Calculated properties

HSE06 on r2SCAN+rVV10 geometries run on free-standing (010) slab of monoclinic (P21/c) ZrO₂ with 5 cation layers, clean surface (remark: not checked against measurements; it may have no barrier to the lower form; only metastable; the k-mesh can miss a band edge) finished: electron affinity (E_vac − bulk EC), higher-E_vac face = 3.62 eV, EA (bulk band edge, lower-vacuum-level surface) = 3.49 eV